{"formula": "CCCHCO on Ru(101̄1)", "xc": "rev-vdW-DF2", "remark": "this method missed its lab check", "E_form (ref. CH₄(g), H₂O(g), H₂(g)) [eV]": 4.18}
{"formula": "gas-phase reaction Zr(CH3O)(MeCp)2(CH3) → Zr(HCHO)(MeCp)2 + CH4", "xc": "r²SCAN+rVV10//PBE0-D3(BJ)", "remark": "the same calculation in ωB97M-V missed its lab check on main-group barriers", "enthalpy of activation at 298 K for a single step [kJ mol⁻¹]": 121.0}
{"formula": "two-atom system of uncharged S and Cl in free space", "case": "CM-frame energies, classical scattering off the repulsive wall of the lowest electronic state found", "xc": "scalar-relativistic PBE0", "remark": "not checked against measurements", "transport cross section at 100 eV [Å²]": 3.25, "transport cross section at 300 eV [Å²]": 1.84, "transport cross section at 1000 eV [Å²]": 0.799, "transport cross section at 3000 eV [Å²]": 0.342}
{"formula": "bare W(110) versus amorphous Si₃N₄ with surface densities of 4.3 nm⁻² NH₂ and 4.3 nm⁻² NH", "case": "initial uptake of Mo(CO)6 after the inhibitor isopropanol (100 Pa; a layer with a one-molecule gap in each cell wherever it stays), precursor partial pressure 10 Pa", "xc": "transition-state theory on optB88-vdW//r²SCAN+rVV10 (no better than guessing on published processes)", "remark": "r2SCAN+rVV10 missed its lab check on sticking probabilities; first steps on ideal surfaces, not a film's selectivity; one patch of a glass that a learned potential made; the slab has a lower form; this approach missed its lab check on selectivity; uptake on Si3N4 is rough; uptake on W(110) is rough", "base-10 logarithm of the uptake rate on W(110) relative to Si₃N₄ at 150 °C": 0.7, "base-10 logarithm of the uptake rate on W(110) relative to Si₃N₄ at 250 °C": 0.2, "base-10 logarithm of the uptake rate on W(110) relative to Si₃N₄ at 350 °C": -0.1}
{"formula": "gaseous MoH2F2", "case": "name: difluorodihydridomolybdenum", "xc": "ωB97M-V//ωB97X-D3(BJ)", "remark": "a ground state's spin is unsure", "Mo 4d character of the added electron's orbital in the geometry-optimised anion [%]": 77, "F 2p character of the added electron's orbital in the geometry-optimised anion [%]": 13, "H 1s character of the added electron's orbital in the geometry-optimised anion [%]": 5, "fraction of the excess-electron orbital not spanned by the occupied free-atom shells at the anion equilibrium geometry [%]": 4, "root-mean-square orbital radius r_rms of the excess electron (relaxed anion) [Å]": 1.4}
{"formula": "(101)-oriented alpha-cristobalite SiO₂ with 4.9 Q3 Si-OH surface sites per nm²", "case": "band of the O-H stretch of hydrogen-bonded OH bonded to Si (the 2nd highest in wavenumber of 3 such; one mode per cell) at the reacting site after the step O-H* + Si(nPr)(OMe)3 → O-Si(nPr)(OMe)2* + MeOH, 1.6 nm² supercell", "xc": "r²SCAN+rVV10", "remark": "such values missed their lab check in r2SCAN+rVV10; the product may have lower forms; rough for a hydrogen-bonded group", "fundamental frequency in the Morse oscillator model [cm⁻¹]": 3314}
{"formula": "gas-phase negative ion formation via e⁻ + RuClBr → RuBr + Cl⁻", "xc": "r²SCAN-D4//ωB97X-D3(BJ)", "remark": "not checked against measurements", "thermochemical threshold at 0 K [eV]": 0.57}
{"formula": "amorphous ternary oxide containing indium and zinc in a mole ratio of 1 to 2", "case": "Zn atom (bonded to 4 O at 1.94 to 2.05 Å), quenched, defect-free, sample ID 1", "xc": "r²SCAN", "remark": "such values missed their lab check; a learned potential made the glass", "C_Q (e²qQ/h) of ⁶⁷Zn [MHz]": 19.8, "EFG tensor asymmetry": 0.34}
{"formula": "OSG (SiCOH) with two methyl groups per three Si atoms (modeled as Si₂₇C₁₈O₄₅H₅₄)", "case": "reaction Si-O + HCl → Si-Cl + H-O of one molecule with one Si-O bond, one site selected for low final-state energy, d(Si–O) = 1.64 Å, ∠Si–O–Si = 140°, attacked Si with 3 O and 1 C neighbors, leaving O with 2 Si", "xc": "r²SCAN+rVV10", "remark": "the glass is a bond-switching model; rough, as the saddle's unstable mode wasn't resolved", "ΔZPE‡ relative to the separated gas molecule and glass host [eV]": 0.11}
{"formula": "EtCpH adsorbed on Si-terminated IrSi(011) (axes b < a < c)", "case": "EtCpH: 1-ethylcyclopentadiene", "xc": "rev-vdW-DF2", "shortest C–Si bond length between adsorbate and surface [Å]": 1.91, "shortest C–Ir bond length between adsorbate and surface [Å]": 2.34, "maximum C-C bond length within the adsorbate [Å]": 1.56}
{"formula": "3-atom cobalt cluster supported on monolayer HfS₂ in the 1T phase", "case": "lowest-energy 3D or upright configuration", "xc": "r²SCAN+rVV10", "shortest Co-Co bond length in the cluster [Å]": 2.26, "min. distance to a surface sulfur atom [Å]": 2.16, "overall charge state of the cluster from Bader charge analysis [e]": 0.75, "Σm_Hirshfeld over the cluster atoms (spin only) [μB]": 5.5, "adhesion energy relative to the free cluster frozen in its supported geometry (positive = bound) [eV]": 4.70}
{"formula": "Hf(OEt)4 adsorbed on TiN(111), with a full layer of O in the places of the next N, and H on one O in three", "case": "molecular adsorption, coverage 0.62 nm⁻²", "xc": "rev-vdW-DF2", "remark": "an idealized termination; at best metastable, as a reacted form is lower in r2SCAN+rVV10", "shortest bond from adsorbate Hf to surface O [Å]": 2.19}
{"formula": "isolated Mo adatom on W(110) with 25% Ag in the top layer", "xc": "transition-state theory on r²SCAN+rVV10", "remark": "not checked against measurements; the added element's arrangement is assumed; the prefactor is assumed, and may be tenfold off", "exchange rate per path with a surface atom at 25 °C [s⁻¹]": 5.2e-16, "exchange rate per path with a surface atom at 100 °C [s⁻¹]": 2.3e-10, "exchange rate per path with a surface atom at 250 °C [s⁻¹]": 0.00065, "exchange rate per path with a surface atom at 400 °C [s⁻¹]": 2.4}
{"formula": "amorphous SiOₓ (x = 1.5) containing one interstitial Ru atom", "case": "+1 charge state, Fermi level at the middle of the gap, averaged over supercells using the most stable site in each", "xc": "r²SCAN+rVV10 on r²SCAN geometries", "remark": "not checked against measurements; the glass is a bond-switching model", "E_sol vs. bulk Ru [eV]": 2.50, "insertion energy relative to an isolated Ru atom [eV]": -4.17}
{"formula": "h-BN (monolayer, free-standing), defect: Ge_N", "xc": "HSE", "remark": "depends on the cell's size; a lower bound, as the guest's own compounds aren't counted; not checked against measurements", "formation energy of the neutral defect under B-rich conditions, with μ_Ge referenced to diamond-structure Ge [eV]": 5.28, "formation energy of the neutral defect under N-rich conditions, with μ_Ge referenced to diamond-structure Ge [eV]": 7.95}
{"formula": "gaseous InS", "case": "name: indium monosulfide", "xc": "binary-encounter-Bethe (BEB) theory on Hartree-Fock orbitals with an ωB97M-V threshold", "remark": "not checked against measurements", "total electron impact ionisation cross-section at 70 eV [Å²]": 8.69, "total electron impact ionisation cross-section at 100 eV [Å²]": 8.09, "total electron impact ionisation cross-section at 200 eV [Å²]": 6.19, "total electron impact ionisation cross-section at 500 eV [Å²]": 3.63, "total electron impact ionisation cross-section at 1000 eV [Å²]": 2.21}
{"formula": "Mo(110) with its terrace covered by 0.9 Cl per nm²", "case": "etch step *MoCl3 + *Cl → MoCl4(g) (the Mo is an adatom, and takes Cl from the terrace), surface unit cell of 1.12 nm²", "xc": "r²SCAN+rVV10", "remark": "not checked against measurements; the initial surface has a lower form; the open-shell product is less sure", "ΔE to the separated products [eV]": 6.13}
{"formula": "InGaZnO₄ in the amorphous phase", "case": "O atom (bonded to 1 In and 3 Zn; 3.75 Å from the defect) at an O vacancy holding two H (charge +2; as one H on metal and a hydroxyl; the missing O was bonded to 1 Ga and 3 Zn; nearest metals Zn at 1.8 Å, Zn at 1.9 Å, Zn at 2.7 Å, Ga at 3.1 Å and In at 3.4 Å)", "xc": "HSE06 on r²SCAN geometries", "remark": "such values missed their lab check; a learned potential made the glass", "electric quadrupole coupling constant C_Q of the O-17 nucleus [MHz]": 2.82}
{"formula": "a-Al₂O₃/a-InGaZn₄O₇ interface with a nearby oxygen vacancy", "case": "z = 5.0 Å into a-InGaZn₄O₇ (z = 0 at interface 1), bonding neighbors: 1 Ga, 3 Zn", "xc": "HISS", "remark": "one site in one model; the glass itself may hold the carrier; includes a wider rearrangement of the stack; a lower structure may be missing; the same calculation in HSE06 missed its lab check", "+2/0 trap level above the valence band edge of amorphous InGaZn₄O₇ [eV]": 2.45}
{"formula": "hydroxylated monoclinic HfO₂(1̄11) surface (2.3 terminal OH/nm², 2.3 bridging OH/nm²)", "case": "surface O atom (bonded to Hf, and to Mo of the adsorbate; accepting an H bond from O; level with the adsorbate-free surface's top heavy atom) beside the adsorbed product of the step O-H* + Mo(NtBu)2(NMe2)2 → O-Mo(NtBu)2(NMe2)* + HNMe2, at a coverage of 0.76/nm²", "xc": "r²SCAN+rVV10", "remark": "the product may have lower forms", "d(O–Hf) [Å]": 2.07, "distance from surface O to the bonded Mo atom of the adsorbate [Å]": 1.86, "length of the hydrogen bond accepted from oxygen, measured between H and the acceptor [Å]": 1.90}
{"formula": "amorphous In-Ga-Zn oxide (In:Ga:Zn = 4:1:1)", "case": "In atom (neighbours O at 2.05, 2.05, 2.23 and 2.32 Å; H at 1.86 Å; nearest metal In at 3.14 Å; 1.86 Å from the defect) at an O vacancy holding two H (charge +2; as one H on metal and a hydroxyl; the missing O was bonded to 4 In; nearest metals In at 2.1 Å, In at 2.2 Å, In at 2.3 Å, In at 2.7 Å and In at 3.6 Å)", "xc": "HSE06 ΔSCF on r²SCAN geometries", "remark": "not checked against measurements; a learned potential made the glass; includes a lasting rearrangement of the glass; without the cell's charged background, about 0.2 eV higher per unit of positive charge", "In 3d BE shift vs. mean In BE of the defect-free film [eV]": 0.48}
{"formula": "gaseous MgH(OEt)", "case": "name: ethoxohydridomagnesium", "xc": "ωB97M-V without VV10//ωB97X-D3(BJ)", "remark": "not checked against measurements", "mean static electronic polarizability volume α′ [Å3]": 8.64}
{"formula": "D011 Al₃Ni", "xc": "r²SCAN + Boltzmann transport", "remark": "this method missed its lab check", "electron mean free path λ along a at 295 K, from the ρλ product and the phonon-limited resistivity [nm]": 12.6, "λb at 295 K, electron mean free path from (ρλ)_b/ρph,b [nm]": 10.3, "c-axis electron mean free path at 295 K, ρλ/ρph [nm]": 10.9, "current-weighted electron MFP along a at 295 K [nm]": 14.8, "current-weighted electron MFP along b at 295 K [nm]": 11.6, "current-weighted average electronic mean free path in the c direction at 295 K [nm]": 12.2}
{"formula": "Ge-doped InAs (F-43m, 5.6×10²⁰ cm⁻³, 3.12% of As sites substituted)", "case": "neutral dopants in a periodic supercell, lattice constants fixed at the undoped r2SCAN+rVV10 values, without SOC", "xc": "HSE06 on r²SCAN geometries", "remark": "not checked against measurements", "EV − EF [eV]": 0.178, "EC − EF [eV]": 0.511}
{"formula": "the 180° domain wall on (11-20) in wurtzite Zn0.750Cd0.250O", "case": "the armchair inversion boundary, one random arrangement of 240 sites", "xc": "r²SCAN+rVV10", "single-domain lattice constant a [Å]": 3.315, "unit-cell edge c of a single domain [Å]": 5.320}
{"formula": "α-GaN", "case": "substitutional Pt on the Ga site, spin state with total moment 2 μB for defect charge +1 and 3 μB for defect charge 0", "xc": "r²SCAN + one-dimensional multiphonon theory with HSE06 coupling", "remark": "from an extrapolated curve; such values missed their lab check badly, and real capture can be far faster", "direct nonradiative multiphonon hole capture cross section at room temperature, initial charge state 0 [cm²]": 1.2e-16}
{"formula": "two-atom system of uncharged H and I in free space", "case": "lowest-lying state found, measured from the free-atom dissociation limit", "xc": "scalar-relativistic ωB97M-V", "remark": "not checked against measurements", "interaction energy ΔE_int at 0.6 Å [eV]": 75.21, "interaction energy ΔE_int at 0.7 Å [eV]": 45.58, "interaction energy ΔE_int at 0.8 Å [eV]": 27.10, "interaction energy ΔE_int at 0.9 Å [eV]": 15.27, "interaction energy ΔE_int at 1 Å [eV]": 7.706, "interaction energy ΔE_int at 1.1 Å [eV]": 2.923}
{"formula": "anatase TiO2 with 2 La for Ti and 2 interstitial H in 8 formula units", "case": "lowest arrangement found, stress-free, space group P-1, the ideal anatase cell's axes a ≤ b", "xc": "GGA-PBEsol", "remark": "the same calculation in r2SCAN+rVV10 missed its lab check; the anatase cell is partly reconstructed", "a-axis soft-mode frequency [cm⁻¹]": 245, "wavenumber of the soft transverse optical phonon polarised along b [cm⁻¹]": 229, "soft-mode frequency along the c axis [cm⁻¹]": 149, "ratio of the soft-mode dielectric strength to the ionic permittivity along a": 0.19, "relative weight of the soft mode in the phonon part of the permittivity (E ∥ b)": 0.30, "fractional soft-mode contribution to ε_ion along c": 0.23}
{"formula": "gaseous WHF2⁻", "case": "triplet, anion of: difluorohydridotungsten", "xc": "r²SCAN-D4//ωB97X-D3(BJ)", "remark": "the singlet is spin-contaminated, so the true gap may differ much; a ground state's spin is unsure", "ΔE_elec(singlet − triplet) [eV]": 0.05}
{"formula": "reaction TaBr₅(g) + 9/4 Si₂H₆(g) → TaSi₂(s) + 5/2 SiBr₂(g) + 27/4 H₂(g), per TaBr₅ consumed", "xc": "rev-vdW-DF2", "remark": "this method missed its lab check, putting depositions too far uphill", "E_elec(products) − E_elec(reactants) [eV]": 1.33, "Gibbs free energy of reaction at 200 °C and 1 bar partial pressure of each gas [eV]": -2.38, "Gibbs free energy of reaction at 300 °C and 1 bar partial pressure of each gas [eV]": -3.07, "Gibbs free energy of reaction at 400 °C and 1 bar partial pressure of each gas [eV]": -3.77}
{"formula": "the aqueous conversion of [MgF(H2O)5]⁺ (octahedral, singlet) to [MgF(H2O)4]⁺ (trigonal bipyramidal, singlet)", "case": "balanced by liquid water", "xc": "r²SCAN-D4/SMD//B3LYP-D4 with no outer waters", "remark": "not checked against measurements", "standard Gibbs energy change at 25 °C [kJ mol⁻¹]": 11.3}
{"formula": "amorphous multicomponent oxide with In, Ga and Zn cations in a mole ratio of 1:3:2", "case": "H atom (neighbours Ga at 1.55 Å (which has 3 O), Ga at 2.00 Å (4 O); nearest O at 2.24 and 2.72 Å) at an O vacancy holding one H (charge 0; as H on metal; the missing O was bonded to 3 Ga; nearest metals Ga at 1.9 Å, Ga at 1.9 Å, Ga at 2.5 Å, Ga at 3.3 Å and Ga at 3.3 Å)", "xc": "LAK on r²SCAN geometries", "remark": "not checked against measurements; a learned potential made the glass; this form is never the stable one in HSE06", "isotropic part of the ¹H hyperfine tensor [MHz]": 5, "principal ¹H hyperfine coupling constant of least magnitude [MHz]": 3.4, "¹H A-tensor principal value (middle by absolute value) [MHz]": 4.3, "¹H A-tensor principal value (largest by absolute value) [MHz]": 7.4}